DFT results

| compound | symmetry | method | remark | result | observed |
|---|---|---|---|---|---|
| FrRaNbS<sub>4</sub> | P2<sub>1</sub>/m, no. 11 | r2SCAN+rVV10 | - | average Bader volume of Fr 43.3 Å3; average Bader volume of Ra 30.9 Å3; average Bader volume of Nb 14.1 Å3; average Bader volume of S 35.6 Å3 | - |
| Ba<sub>2</sub>CoN<sub>2</sub> | C2/m, no. 12 | r2SCAN | - | calculated energy band gap 0.22 eV | - |
| AgZrSi<sub>2</sub>O<sub>7</sub> | C2, no. 5 | r2SCAN | - | splitting between the top valence band and the next same-spin band 0.19 eV | - |
| Be2MgBaCl8 | R-3, No. 148 | r2SCAN shifted to the HSE06 gap | - | photon energy hν at the 1 per micron onset of direct absorption 6.92 eV; calculated absorption onset energy minus bandgap 0.36 eV; photon energy hν at the 10 per micron onset of direct absorption 7.26 eV; 589 nm absorption coefficient due to k-conserving transitions 0.00 per μm; ideal solar cell efficiency for a 0.5 μm thick absorber with direct absorption only 0.0 % | - |
| C<sub>16</sub>H<sub>10</sub>N<sub>4</sub> | C2, no. 5 | r2SCAN+rVV10 shifted to the HSE06 gap | - | long-wavelength limit of the optical refractive index n<sub>∞</sub> 1.97; optical permittivity ε<sub>opt</sub> 3.88; index of refraction at 589 nm 2.07; birefringence in the long-wavelength limit 0.464; birefringence Δn at 589 nm 0.556; Abbe value 11 | - |
| VBr3 | P-1 | r2SCAN+U+rVV10 | - | Weiss temperature 65 K | VBr3 (R-3): Curie-Weiss temperature -20 K |
| NdCo2As2 | I4/mmm | r2SCAN | 4f moments left out | fractional change in magnetic moment per fractional change in volume 0.94; incompressibility K 112 GPa | - |
| Sr<sub>2</sub>Ni<sub>4</sub>InSb<sub>3</sub> | P-4m2, no. 115 | r2SCAN | - | plasma frequency 4.25 eV; rms band velocity at the Fermi level 4.93 ×10⁵ m/s; ρλ 14.1 ×10⁻¹⁶ Ω m²; minimum unscreened plasma frequency 3.57 eV; highest plasma frequency ω<sub>p</sub> in any direction 4.55 eV; figure of merit ρλ along the optimal transport axis 12.2 ×10⁻¹⁶ Ω m² | - |
| CaNiGa2 | Cmcm | r2SCAN | - | spectral extent of optical hyperbolicity 0.00 eV; mean imaginary dielectric constant ε₂ due to interband transitions at wavelengths of 800 to 2500 nm 30 | - |
| In<sub>15</sub>SnO<sub>24</sub> | R-3, no. 148 | r2SCAN | - | calculated electronic band gap E<sub>g</sub> with SOC included 0.00 eV | - |
| Sr<sub>10</sub>Co<sub>2</sub>Fe<sub>3</sub>Mo<sub>5</sub>O<sub>30</sub> | P-1, no. 2 | HSE06 | - | calculated energy band gap 1.19 eV | - |
| Y<sub>2</sub>Zn<sub>2</sub>In<sub>3</sub> | Cmcm, no. 63 | r2SCAN | - | unscreened plasma energy of the conduction electrons 3.06 eV; minimum principal-axis bare plasma energy ħω_p,min 2.31 eV; lowest plasmon frequency 12.51 eV; α<sub>s</sub> (opaque sample) 42 %; visible light transmittance of a 10 nm film 17 %; spectral extent of optical hyperbolicity 0.00 eV | - |
| Ta<sub>3</sub>RuPt<sub>2</sub> | Pmma, no. 51 | r2SCAN | - | Re(ε) at 633 nm -3.1; Im(ε) at 633 nm 28 | - |
| BaNi<sub>2</sub>Al<sub>5</sub> | Immm, no. 71 | r2SCAN | - | spectral extent of optical hyperbolicity 0.00 eV; mean imaginary dielectric constant ε₂ due to interband transitions at wavelengths of 800 to 2500 nm 32 | - |
| ZnFeO(AsO<sub>4</sub>) | P2<sub>1</sub>2<sub>1</sub>2<sub>1</sub>, no. 19 | HSE06 | - | largest magnitude of the magnetisation integrated over one Fe-centred atomic sphere 3.93 μ_B | - |
| Cs<sub>2</sub>NaZrOF<sub>5</sub> | I4mm, no. 107 | r2SCAN shifted to the HSE06 gap | - | long-wavelength limit of the optical refractive index n<sub>∞</sub> 1.57; optical permittivity ε<sub>opt</sub> 2.47; index of refraction at 589 nm 1.59; birefringence in the long-wavelength limit 0.080; birefringence Δn at 589 nm 0.086; Abbe value 67 | - |
| Na<sub>10</sub>O<sub>3</sub>Br<sub>4</sub> | I4/mmm, no. 139 | r2SCAN | - | convex hull distance ΔE<sub>hull</sub> 1 meV per atom; cohesive energy (E<sub>coh</sub>) 3.03 eV/atom; mass per unit volume 2.95 g cm⁻³ | - |
| TiPt<sub>3</sub>Zn<sub>2</sub> | P-3m1, no. 164 | r2SCAN | - | volume-specific absorption cross-section σ<sub>abs</sub>/V of a small sphere in H₂O (400–700 nm) 16 μm²/μm³; volume-specific absorption cross-section σ<sub>abs</sub>/V of a small sphere in H₂O (700–1350 nm) 5.7 μm²/μm³ | - |
| Co2P | Fm-3m | r2SCAN | - | elastic stiffness C11 475 GPa; elastic stiffness C12 129 GPa; elastic stiffness C44 100 GPa | - |
| CuAu<sub>6</sub>Ga | I4/mmm, no. 139 | r2SCAN | - | EFG tensor eigenvalue V<sub>zz</sub> for Cu -1.85 ×10²¹ V/m²; quadrupole asymmetry parameter for copper 0.00; Cu quadrupolar coupling constant C<sub>Q</sub> (absolute value) 9.85 MHz; highest zero-field quadrupole resonance frequency of the Cu nuclei 4.93 MHz; EFG tensor eigenvalue V<sub>zz</sub> for Ga -0.70 ×10²¹ V/m²; quadrupole asymmetry parameter for gallium 0.00 | - |
| Ta3WIr4 | Pmmm | r2SCAN | - | average QTAIM charge of Ta 1.39 e; average QTAIM charge of W 0.66 e; average QTAIM charge of Ir -1.21 e | - |
| HfAl2 | Fd-3m | r2SCAN | - | ΔH<sub>f</sub> -0.51 eV/atom | - |
| Ba<sub>2</sub>NiZn<sub>6</sub> | P-3m1, no. 164 | r2SCAN | - | L* 80; redness (a*) 3; CIE b* 1; chroma C* 3 | - |
| BaPd<sub>2</sub>GaSn | P4/nmm, no. 129 | r2SCAN | - | N(E<sub>F</sub>) including spin-orbit coupling 0.40 per eV per atom | - |